Simulation summary

crystal; symmetry; system; method; remark; result
O₂ as a molecular interstitial in an amorphous InGaZnO₄ model obtained by cooling at 3 K ps⁻¹; -; void-adjacent site where it sits as triplet O₂ in charge state 0, neither O bonded to a metal, EF at the CBM, relative to O₂ gas; HSE; "a learned potential made the glass; not checked against measurements, and a related check on crystals missed; without dispersion; one site in one model"; "formation energy (charge 0) 0.80 eV; formation energy (charge -1) 0.36 eV; formation energy (charge -2) 0.23 eV"
neutral Ne atom interacting with a neutral Al atom in vacuum; -; lowest-lying state found, measured from the free-atom dissociation limit; scalar-relativistic ωB97M-V; not checked against measurements; "interaction energy (1.5 Å apart) 3.493 eV; interaction energy (1.6 Å apart) 2.481 eV; interaction energy (1.8 Å apart) 1.336 eV; interaction energy (2 Å apart) 0.745 eV; interaction energy (2.2 Å apart) 0.410 eV; interaction energy (2.4 Å apart) 0.217 eV"
low-cristobalite SiO₂(101) with 4.9 single silanol groups per square nanometre; -; "reaction Ge-O-H* + HfCl4 → Ge-O-HfCl3* + HCl (next cycle's ligand exchange; following O-H* + GeCl4 → O-GeCl3* + HCl and then O-GeCl3* + H2O → O-GeCl2(OH)* + HCl and then O-GeCl2(OH)* + H2O → O-GeCl(OH)2* + HCl and then O-GeCl(OH)2* + H2O → O-Ge(OH)3* + HCl; the grafted Ge is bonded to one O of the surface), 1.63 nm² supercell"; RPBE//r²SCAN+rVV10; r2SCAN+rVV10 missed its lab check on barriers; "activation barrier (from the adsorbed state) 0.85 eV; transition-state energy (relative to the separated reactants) 0.70 eV; reverse barrier (from the adsorbed products) 0.26 eV; overall barrier (largest rise from any state to a later one, desorption included) 0.85 eV"
gas-phase electron-impact dissociative ionization BOBr + e⁻ → Br⁺ + BO + 2e⁻; -; -; CCSD(T)//ωB97X-D3(BJ); not checked against measurements; thermochemical threshold energy at 0 K 15.98 eV
Si-doped tetragonal HfO₂ (P42/nmc) with 18.8% of the cation sites substituted; -; unstressed, disorder represented by a single Hf₂₆Si₆O₆₄ quasirandom cell; r²SCAN+rVV10; "this method missed its lab check; the monoclinic phase is strongly distorted; the tetragonal cell is distorted, and is tetragonal only on average"; energy relative to the monoclinic phase -34.7 meV per formula unit
Mo₃Al (210) surface; Pm3̄n, cubic; outer planes as cut: Mo/AlMo4/Mo/Al at depths of 0.0/0.6/1.1/1.7 Å; RPBE//rev-vdW-DF2; not checked against measurements; work function 4.2 eV
clean (101̄0) surface of AlN; -; "reaction NH3(g) → NH2* + H* (dissociative adsorption; NH2 goes to the Al atom and H to the N atom) at two bonded surface atoms (bare Al and bare N), 1.23 nm² supercell"; r²SCAN+rVV10; this method missed its lab check on barriers; "activation barrier (from the adsorbed state) 0.77 eV; transition-state energy (relative to the separated reactants) -1.18 eV; reverse barrier 1.34 eV"
Al/V co-substituted rutile TiO₂ (1 Al and 1 V per 8 f.u., each replacing one Ti); -; lowest-energy configuration found, relaxed to zero stress, space group P1, ideal rutile axes with a ≤ b, single domain at 0 K and constant strain; GGA-PBEsol; "the same calculation in r2SCAN+rVV10 missed its lab check; the cell is polar, so this may be a frozen ferroelectric's response; undoped rutile TiO2 comes out much too soft"; "mean static permittivity 59.3; static permittivity along a 52.2; static permittivity along b 55.8; static permittivity along c 69.9"
gas-phase ion-pair formation e⁻ + Y(vinyl)Cl2 → Y(vinyl)Cl⁺ + Cl⁻ + e⁻; -; -; PBE0-D3(BJ)//ωB97X-D3(BJ); not checked against measurements; thermochemical threshold energy at 0 K 7.72 eV
WSi2; I4/mmm; Au on Si's site, rich limits set by the pure elements or spontaneous vacancies, ignoring other compounds; PBEsol on r²SCAN geometries; "not checked against measurements; may not be converged with the cell's size"; "solution energy (W-rich, Au from bulk Au) 1.88 eV; solution energy (Si-rich, Au from bulk Au) 2.55 eV"
polar orthorhombic ZrO₂ with both Sn substitution (6.25% of cation sites) and uncompensated O-site vacancies (3.12% of O sites); -; unstressed, disorder represented by a single Zr₃₀Sn₂O₆₂ quasirandom cell; GGA-PBEsol; not checked against measurements; "mean static permittivity (at fixed strain) 27.4; mean optical permittivity 5.72; static permittivity along the long axis a (at fixed strain) 23.7; static permittivity along b (at fixed strain) 29.2; static permittivity along the polar axis c (at fixed strain) 29.3"
bixbyite In₂O₃; -; S dopant on an O site, net charge +2 e; r²SCAN; such values missed their lab check, which had only other elements; "initial-state In 3d binding-energy shift from the perfect crystal (one atom 2.4 Å from the defect's centre) 1.22 eV; initial-state In 3d binding-energy shift from the perfect crystal (one atom 2.6 Å from the defect's centre, the lower in value of 2 sorts there) 0.82 eV; initial-state In 3d binding-energy shift from the perfect crystal (one atom 2.6 Å from the defect's centre, the higher in value of 2 sorts there) 0.93 eV; initial-state In 3d binding-energy shift from the perfect crystal (one atom 3.3 Å from the defect's centre, the lower in value of 2 sorts there) 0.79 eV; initial-state In 3d binding-energy shift from the perfect crystal (one atom 3.3 Å from the defect's centre, the higher in value of 2 sorts there) 1.05 eV; initial-state In 3d binding-energy shift from the perfect crystal (one atom 3.4 Å from the defect's centre) 0.71 eV"